[r2SCAN meta-GGA] O6Ra2SnYb (Fm-3m): 5d orbital population per Yb atom (occupied states) = 1.5, DOS-weighted average of E − EF over occupied Yb 5d states = -2.57 eV, 4f orbital population per Yb atom (occupied states) = 12.9, DOS-weighted average of E − EF over occupied Yb 4f states = -2.14 eV, 5s orbital population per Sn atom (occupied states) = 0.7, DOS-weighted average of E − EF over occupied Sn 5s states = -5.96 eV
[r2SCAN meta-GGA] In2Ni21P6 (Fm-3m): 3d orbital population per Ni atom (occupied states) = 8.9, DOS-weighted average of E − EF over occupied Ni 3d states = -2.15 eV, 5s orbital population per In atom (occupied states) = 1.3, DOS-weighted average of E − EF over occupied In 5s states = -6.85 eV, 5p orbital population per In atom (occupied states) = 2.6, DOS-weighted average of E − EF over occupied In 5p states = -3.76 eV
[r2SCAN+rVV10] BBr2Zr2 (R-3m): 4d orbital population per Zr atom (occupied states) = 2.8, DOS-weighted average of E − EF over occupied Zr 4d states = -2.88 eV, 2p orbital population per B atom (occupied states) = 2.7, DOS-weighted average of E − EF over occupied B 2p states = -1.96 eV, 4p orbital population per Br atom (occupied states) = 5.3, DOS-weighted average of E − EF over occupied Br 4p states = -4.79 eV
[r2SCAN meta-GGA] LaRu2Sb2 (P4/nmm): 5s orbital population per Sb atom (occupied states) = 1.4, DOS-weighted average of E − EF over occupied Sb 5s states = -10.12 eV, 5p orbital population per Sb atom (occupied states) = 3.2, DOS-weighted average of E − EF over occupied Sb 5p states = -3.80 eV
[r2SCAN meta-GGA] Sc8C5 (C2/m): 3d orbital population per Sc atom (occupied states) = 1.7, 2p orbital population per C atom (occupied states) = 3.5, DOS-weighted average of E − EF over occupied C 2p states = -2.27 eV
[r2SCAN meta-GGA] FeMoNbV (F-43m): 3d orbital population per Fe atom (occupied states) = 6.7, DOS-weighted average of E − EF over occupied Fe 3d states = -2.68 eV
[r2SCAN+rVV10] BiMg (P2_12_12_1): 6s orbital population per Bi atom (occupied states) = 1.9, centroid of the occupied Bi 6s PDOS (E_VBM = 0) = -10.66 eV, 6p orbital population per Bi atom (occupied states) = 4.2, centroid of the occupied Bi 6p PDOS (E_VBM = 0) = -2.18 eV
[r2SCAN meta-GGA] Hf5In2Nb (I4/mmm): 5p orbital population per In atom (occupied states) = 2.4, DOS-weighted average of E − EF over occupied In 5p states = -3.04 eV
[r2SCAN+rVV10] C22H40N10O8 (P-1): 2p orbital population per C atom (occupied states) = 2.6, centroid of the occupied C 2p PDOS (E_VBM = 0) = -4.84 eV, 1s orbital population per H atom (occupied states) = 0.6, centroid of the occupied H 1s PDOS (E_VBM = 0) = -6.25 eV, 2p orbital population per O atom (occupied states) = 4.9, centroid of the occupied O 2p PDOS (E_VBM = 0) = -3.50 eV
[r2SCAN+rVV10] Sb3Tb5 (P6_3/mcm): 5d orbital population per Tb atom (occupied states) = 2.3, DOS-weighted average of E − EF over occupied Tb 5d states = -1.96 eV, 5s orbital population per Sb atom (occupied states) = 1.5, DOS-weighted average of E − EF over occupied Sb 5s states = -9.89 eV, 5p orbital population per Sb atom (occupied states) = 3.7, DOS-weighted average of E − EF over occupied Sb 5p states = -3.15 eV
[r2SCAN meta-GGA] ErRh4B4 (I41/acd): 5d orbital population per Er atom (occupied states) = 2.0, DOS-weighted average of E − EF over occupied Er 5d states = -3.78 eV, 4d orbital population per Rh atom (occupied states) = 8.1, DOS-weighted average of E − EF over occupied Rh 4d states = -3.74 eV, 2p orbital population per B atom (occupied states) = 2.4, DOS-weighted average of E − EF over occupied B 2p states = -4.99 eV
[r2SCAN meta-GGA] BP3N6 (P21/c): 2p orbital population per B atom (occupied states) = 1.4, centroid of the occupied B 2p PDOS (E_VBM = 0) = -6.49 eV, 3p orbital population per P atom (occupied states) = 1.5, centroid of the occupied P 3p PDOS (E_VBM = 0) = -6.95 eV, 2p orbital population per N atom (occupied states) = 4.3, centroid of the occupied N 2p PDOS (E_VBM = 0) = -4.30 eV